DFT results

## reaction Ir(CH3NC(CH2)NCH3)(CO)2* → Ir(CO)2* + CH3NC(CH2)NCH3* on Si-terminated IrSi(011) (axes b < a < c)
rev-vdW-DF2 results
stretched Ir-N bond length in the TS geometry (bond breaking): 2.95 Å
rigid-slab imaginary frequency at the first-order saddle point, given as a positive number: 64 cm⁻¹
Q$_{ads}$^TS (Bader, net): -1.82 e
zero-point energy correction to the forward activation energy: -0.04 eV